Compound  Symmetry  Theory  DOS effective mass of electrons mde [m_e]  m*_DOS,h [m_e]
Mg4HgAl2Te8  I-4m2, no. 119  r2SCAN+rVV10, without spin-orbit coupling, at 300 K  0.16  6.10